Simulation summary

Zr3HfSTe7 (P3m1), Hf-site Lu, 1/4 substitution
functional: MACE-MPA-0 (machine-learned potential)
remark: doubtful: it includes the strain energy of another functional's geometry
substitutional energy: -0.5 eV

AlGa5P5As (P3m1), neutral vacant Ga site (site 1 of 5), simulation box of 48 atoms
functional: MS1
remark: doubtful: the moment doesn't fit the electron count, so bands are partly filled on this k-mesh
calculated max. energy gap near EF: 0.965 eV
calculated ε(lowest unoccupied) − ε(highest occupied): 0.000 eV

VSe2H, neutral vacant H site in a sheet, simulation box of 48 atoms
functional: HISS
EA: 4.6 eV

MgVO3 (Cmcm)
functional: PET-OMat-S+D3(BJ) (machine-learned potential)
incompressibility: 113 GPa

Sc12ZrIn3 (P4/mmm)
functional: PBEsol
N(E) within ~0.4 eV of EF: 1.371 states/eV per atom

Ba2Zn4Ga3Ge (C222), Cd substituting for Ga (5-fold site), 1 in 9
functional: r2SCAN+rVV10
N(E) within ~0.4 eV of EF: 0.416 states/eV per atom

SnHgSe (P3m1), Sn-site Ge, 1/9 substitution
functional: HSE06
calculated ε(lowest unoccupied) − ε(highest occupied): 0.000 eV

TlAuS2 (P4/mbm)
functional: MACE-MPA-0 (machine-learned potential)
remark: without LO-TO splitting
maximum zone-center phonon frequency (no LO-TO splitting): 305 cm-1

In3TiSc12 (P4/mmm)
functional: r²SCAN
cell parameter a: 4.496 Å
unit-cell parameter c: 18.25 Å

Pd4HfScSi2 (Amm2), Si-site In (next to 6 Pd and 3 Sc), 1/8 substitution
functional: PET-OMat-S (machine-learned potential)
substitutional energy: 1.3 eV

Pt2ZrHf2Se10 (Cm)
functional: HSE06+D3
mean separation ⟨d⟩ between hafnium and its 6 closest neighbors: 2.654 Å
mean separation ⟨d⟩ between zirconium and its 6 closest neighbors: 2.674 Å

YIr3AlB (P63/mmc)
functional: BEEF-vdW
volume: 16 Å³/atom

Bi2SSe2 (R3m), 2D form, N = 3 layers
functional: optB86b-vdW
remark: doubtful
EA: 6.1 eV

NiNbB (P-62m), Ni-site Co, 1/9 substitution
functional: HSE06
N(E) within ~0.4 eV of EF: 0.283 states/eV per atom
degree of spin polarisation around EF: -1.64 %
net spin magnetic moment per cell: 1.935 μ_B
maximum spin magnetic moment on a single atom: 1.764 μ_B

SnAg3Y3Se8 (R-3m), neutral vacant Y site, simulation box of 30 atoms
functional: r²SCAN
calculated max. energy gap near EF: 0.234 eV
calculated ε(lowest unoccupied) − ε(highest occupied): 0.000 eV

ScCuHfSe4 (Imma), Co substituting for Cu, 1 in 4
functional: SCAN+rVV10
remark: doubtful: it includes the strain energy of another functional's geometry
substitutional energy: 0.4 eV

Pd6LaTe2 (I4mm), (100) face, 4.1 Å slab
functional: HSE06
remark: doubtful: it includes the strain energy of another functional's geometry
surface energy σ: 0.9 J m-2

CuLa3 (Pnma), (100) face, 7.0 Å slab
functional: r2SCAN+SOC
N(E) within ~0.2 eV of EF: 1.307 states/eV per atom

Zn11MgY (P1), short dopant–dopant distance
functional: PBEsol
N(E) within ~0.4 eV of EF: 0.244 states/eV per atom

mercury monoxide (P3_221), Hg-site Al, 1/12 substitution
functional: r2SCAN+D3(BJ)
cell parameter a: 3.487 Å
unit-cell parameter c: 8.635 Å
average distance from the dopant site to its 2 nearest neighbors: 1.775 Å
relative change in volume per atom: -4.237 %

SnPb3S4 (Pmn2_1), S-site Se (site 2 of 3), 1/16 substitution
functional: HSE06
calculated max. energy gap near EF: 0.805 eV
calculated ε(lowest unoccupied) − ε(highest occupied): 0.805 eV

Ga2In2N3As (R3m)
functional: rev-vdW-DF2
N(E) within ~0.2 eV of EF: 0.084 states/eV per atom

Ti2VMo5N4 (Pmm2), neutral N interstitial, 24-atom cell
functional: PBEsol
N(E) within ~0.4 eV of EF: 0.529 states/eV per atom

Co7Ge2Si2 (P-6m2), neutral Ge self-interstitial, 33-atom cell, chemical potentials of the pure elements
functional: r²SCAN
formation energy: -0.2 eV

Hf4Ir3Cu (Pmm2), Zn substituting for Cu, 1 in 4
functional: optB88-vdW
N(E) within ~0.4 eV of EF: 0.628 states/eV per atom

SiSn (I2_13), (001) face, H-terminated 10.7 Å slab
functional: r²SCAN
N(E) within ~0.2 eV of EF: 0.096 states/eV per atom
E_surf with the bulk solid and H2 molecules as reference states: 0.001 J m-2

ZrTeS4 (C2/m), 2D form, layer number N = 1
functional: rVV10
remark: doubtful
CBM effective mass: 0.23 m_0

CuAu-type copper indium disulfide, In-site Co, 1/8 substitution
functional: r2SCAN+rVV10
remark: doubtful: the moment doesn't fit the electron count, so bands are partly filled on this k-mesh
net spin magnetic moment per cell: 2.889 μ_B
maximum spin magnetic moment on a single atom: 2.294 μ_B

V-phase AlSc2Si2
functional: LDA
N(E) within ~0.2 eV of EF: 0.330 states/eV per atom

SnIn2CdO6 (R3), neutral Cd antisite on the In site (site 2 of 2), 30-atom cell, chemical potentials of the pure elements
functional: LDA
remark: doubtful: it includes the strain energy of another functional's geometry
formation energy: 3.0 eV

GaIn5N6 (R3), neutral vacant N site (site 3 of 4), simulation box of 24 atoms
functional: r²SCAN
average outward displacement of the defect's nearest neighbors: -0.089 Å
largest host-atom relaxation distance: 0.096 Å

AlIn3Pd4 (P4/mmm), (110) face, 6.6 Å slab
functional: r²SCAN
average distance from each atom to its closest neighbor: 2.695 Å
height difference between the highest and lowest nuclei in the film: 4.899 Å
shortest nearest-neighbor distance: 2.515 Å